ωB97M(2) with measured sublimation enthalpies and rev-vdW-DF2's formation energy of the solid run on reaction Ni(CH2CHCH2)Cp(g) + 7/2 AlH3(N(CH3)3)(g) → NiAl3(s) + 1/2 AlCp(g) + 1/2 CpH(g) + 7/2 N(CH3)3(g) + C2H4(g) + 7/2 H2(g) + CH4(g) (remark: the same calculation in ωB97M-V missed its lab check) finished: reaction enthalpy at 298 K = -0.78 eV
r2SCAN+rVV10 on r2SCAN geometries run on additional rhodium atom in an amorphous SiBCN matrix containing 8% hydrogen, net charge 0, mean of the cells (remark: not checked against measurements; the glass is a bond-switching model; the guest binds to a flaw of the glass in some cells; charge or spin leaves the guest in some cells; may be too low, as a lower state was found) finished: energy barrier to migrate 10 Å from the most stable site = 2.76 eV
r2SCAN ΔSCF on r2SCAN+rVV10 geometries run on clean monoclinic HfO2(-111) surface, C atom (bonded to 3 H and C; one of 2 alike) of intact adsorbed AlMe2(OiPr), coverage = 0.76/nm2 (remark: its lab check passed, but had no case like this) finished: E_B(C 1s) (adsorbate-free surface E_vac = 0, calibrated to one experimental line) = 289.92 eV
r2SCAN with HSE06 band edges run on AlGa3P4 in P-43m, no. 215, zirconium atom occupying an aluminum lattice site (Zr_Al), ordered phase of the alloy (remark: this method missed its lab check on levels) finished: ZPL energy for hole capture by the 0 charge state = 1.46 eV, relaxation energy E_rel (hole capture, initial charge 0) = 0.10 eV, spectral width of the emission at T = 300 K (h⁺ capture, initial q = 0) = 0.17 eV
PBEsol on r2SCAN geometries run on HfC in Fm-3m, no. 225, aluminum atom occupying a hafnium lattice site (Al_Hf), Δμ_i ≤ 0 and vacancy E_f ≥ 0 as the only bounds on the rich limits, no limits from other compounds (remark: not checked against measurements) finished: defect formation energy of dissolved Al, Hf-rich chemical potentials, bulk Al reference = 3.24 eV, defect formation energy of dissolved Al, C-rich chemical potentials, bulk Al reference = 2.02 eV
r2SCAN molecular dynamics run on initially bare GaAs(110), then modified (added Cl: 1.5 per nm²), recoil ejection of AsCl from the surface, kick along the outward normal to the group AsCl as a whole, which has 3 As-Ga bonds to the surface and whose As lies 1.99 Å below the highest atom, 1.35 nm² cell at 0 K, one trajectory after a recoil of 6.19 eV finished: AsCl kinetic energy perpendicular to the surface at 201.25 fs = 0.32 eV, AsCl kinetic energy perpendicular to the surface at 277.16 fs = 0.21 eV
PBEsol run on clean Si(001)-(2×1) surface, band of the umbrella of GeH3 bonded to Si (one mode per cell) at the reacting site after the step GeH4(g) → GeH3* + H* (at the two atoms of one dimer (bare Si and bare Sn)), 2.4 nm² supercell (remark: not checked against measurements; the product may have lower forms) finished: infrared band strength per cell for out-of-plane polarisation = 61 km/mol
r²SCAN run on InAs in F-43m, under a constant hydrostatic tension of 2 GPa, in shear on (111) along [11-2], other stresses relaxed, stress and strain counted from the hydrostatic state finished: strain enthalpy at 1.4% shear strain = 0.4 meV per atom, strain enthalpy at 3.5% shear strain = 2.5 meV per atom, strain enthalpy at 7% shear strain = 9.6 meV per atom, strain enthalpy at 10.5% shear strain = 20.8 meV per atom, strain enthalpy at 14% shear strain = 35.7 meV per atom, strain enthalpy at 17.5% shear strain = 53.6 meV per atom
HSE06 run on Re on Sn's site in free-standing monolayer 1T-SnS2 (remark: such sites, shapes and spins missed their lab check) finished: total spin magnetization for charge state -2 = 1 Bohr magnetons, d_min(Re–S) in charge state -2 = 2.39 Å, Bader partial charge on the Re atom, cell charge -2 = 1.25 e
r2SCAN on r2SCAN+rVV10 geometries run on α-cristobalite SiO2(101) with 4.9 single silanols per nm², N atom (in C7H14HfN3; bonded to 2 H, N and Hf) of the adsorbed product of the step O-Hf(C5H5)(NMe2)2* + N2H4 → O-Hf(C5H5)(NMe2)(NHNH2)* + HNMe2 (earlier: HfCp(NMe2)3 binds at O-H and loses NMe2 as HNMe2), coverage 0.61 per nm² (remark: the product may have lower forms) finished: ground-state QTAIM charge of N = -0.91 e, Bader charge on core-ionised N, counting the hole's positive charge = -1.00 e, gain in QTAIM electron population of the adsorbate due to the core hole (exaggerates the charge transfer) = 0.12
LDA run on rutile TiO2 with 1 Nd for Ti and 1 interstitial H in 16 formula units, lowest arrangement found, stress-free, space group P1, the ideal rutile cell's axes a ≤ b (remark: not checked against measurements; the rutile cell is partly reconstructed; the rutile cell can't hold a distortion that may lower it; undoped rutile TiO2 comes out much too soft; includes local shifts around the defects) finished: average Ti polar off-centering along a = 0.004 Å, mean Ti polar displacement along the b axis = 0.026 Å, average polar shift of Ti in the c direction = 0.024 Å
harmonic transition-state theory on rev-vdW-DF2 run on dissociation of SiH3N(C(CH3)(NCH3))(CH3)* into Me-amd* and SiH3* on Ni(111), Me-amd: N,N'-dimethylacetamidinate (remark: this method missed its lab check on barriers; it probably has a faster way to split; only an estimate, as no saddle converged; a reactant or product has no intact minimum) finished: base-10 logarithm of the per-site reverse rate constant in s⁻¹ at 300 °C and unit coverages = -7.7
LAK on r2SCAN geometries run on amorphous In-Zn mixed oxide with a molar In-to-Zn ratio of 1:3, H atom (neighbours Zn at 1.59 Å (which has 3 O), Zn at 1.68 Å (3 O), In at 2.40 Å (4 O); nearest O at 2.49 and 2.56 Å) at an O vacancy holding one H (charge -1; as H on metal; the missing O was bonded to 1 In and 3 Zn; nearest metals In at 1.7 Å, Zn at 1.9 Å, Zn at 2.0 Å, Zn at 2.2 Å and Zn at 3.1 Å) (remark: such values missed their lab check, which had only other elements; a learned potential made the glass; it may ionize in a larger cell; metals trap two of the electrons, and in HSE06 such forms are almost never as stable as charge +1) finished: ²H quadrupole coupling constant C_Q = 0.095 MHz, η_Q = 0.20
binary-encounter-Bethe (BEB) theory on Hartree-Fock orbitals with an ωB97M-V threshold run on gaseous PtOCl2, name: dichlorooxoplatinum (remark: not checked against measurements; its ionization threshold is unsure; a ground state's spin is unsure) finished: total electron ionization cross section at 12 eV = 0.154 Å², total electron ionization cross section at 15 eV = 1.20 Å²
HSE06 on r2SCAN geometries run on amorphous In-Ga mixed oxide with a molar In-to-Ga ratio of 1:2, Ga atom (bonded to 4 O; 3.62 Å from the defect) at an O vacancy (charge +2; the missing O was bonded to 3 Ga; nearest metals Ga at 1.9 Å, Ga at 2.2 Å, Ga at 2.6 Å, In at 2.8 Å and Ga at 3.1 Å) (remark: such values missed their lab check; a learned potential made the glass; includes a lasting rearrangement of the glass) finished: C_Q(⁷¹Ga) = 12.8 MHz
rev-vdW-DF2 run on bare (110)-oriented copper surface, ordered monolayer of the amine C10H6F17N (R-NH2 → RNH2*, R = 1H,1H,2H,2H-perfluorodecyl), packing density 3.19 molecules/nm², 2 per supercell (remark: not checked against measurements) finished: work function of the unfunctionalized surface = 4.73 eV
PBEsol ΔSCF on r2SCAN geometries run on wurtzite AlN, hafnium–gallium complex (Hf_Al–Ga_Al), charge -1, atom: Hf with 4 N at 2.02 to 2.19 Å, part of the defect (remark: such values missed their lab check, which had only other elements; the frozen core may make Hf's shifts 10 to 20% too large) finished: Hf 4f core-level binding energy shift relative to substitutional Hf on the Al site in charge state +1 = -1.70 eV
HSE06 on r2SCAN geometries run on a-InGaZnO (In:Ga:Zn = 4:2:3), O atom (neighbours Zn at 1.90 Å (which has 4 O), Zn at 1.95 Å (4 O), In at 2.00 Å (4 O); 2.76 Å from the defect) at an O vacancy holding one H (charge 0; as H on metal; the missing O was bonded to 3 In; nearest metals In at 2.0 Å, In at 2.0 Å, In at 2.3 Å, Zn at 2.8 Å and Zn at 3.0 Å) (remark: a learned potential made the glass; it may ionize in a larger cell; this form is never the stable one in HSE06) finished: s contribution to the local spin moment in the PAW sphere = 0.004 electrons, atomic p spin population (PAW sphere) = 0.064 electrons
ωB97M-V//r2SCAN+rVV10 run on chlorinated rutile TiO2(110), with 2.6 terminal Cl and 2.6 bridging Cl per nm², etch step *TiCl + HF(g) → *TiCl-F + H (on 1 O) (HF splitting its H-F bond), 1.15 nm² cell (remark: not checked against measurements; includes the strain of a crowded layer; other bonds change too; sensitive to the slab's thickness; the product isn't quite the equation's) finished: energy change from the separated reactants to the product = -1.23 eV
optB86b-vdW on r2SCAN geometries run on TiSi in Pnma, no. 62, aluminum diffusion by exchange with a vacancy, on the Si site, paired with a V_Si, axes b < c < a, rich limits from the pure elements or spontaneous vacancy formation, competing phases ignored (remark: the same calculation in r2SCAN missed its lab check; diffusion in real samples may be far faster) finished: activation energy for diffusion including vacancy formation in the titanium-rich limit = 4.08 eV, activation energy for diffusion including vacancy formation in the silicon-rich limit = 5.63 eV
r²SCAN run on Co in Fm-3m, in shear on (111) along [11-2], other stresses relaxed (remark: not checked against measurements; in PBEsol an instability sets in before the peak) finished: engineering shear strain γ_m corresponding to the stress maximum = 10.5 %
HSE06 on r2SCAN+rVV10 geometries run on polar o-ZrO2 with 6.25% of the cations replaced by Ga and 1.56% of the O sites left vacant as compensation, in-plane cell vectors of the polar phase's (001) plane scaled by +3% biaxial strain, own orientation of lowest energy, one special quasi-random Zr30Ga2O63 cell (remark: not checked against measurements; the polar phase is strongly distorted) finished: highest occupied electronic level measured from that of the polar Pca2_1 film, with energies lined up at the anions = -0.03 eV, ΔE_CBM vs polar Pca21 film (anion alignment) = 0.04 eV
RPBE on r2SCAN geometries run on Ta2C in P-3m1, Ge on C's site (remark: not checked against measurements) finished: solution energy of Ge relative to bulk Ge and diamond = 4.99 eV
CCSD(T)//ωB97X-D3(BJ) run on gas-phase dissociative ionization e⁻ + TeH(OtBu) → TeH⁺ + OtBu + 2 e⁻ (remark: not checked against measurements) finished: E_th (thermochemical, 0 K) = 11.16 eV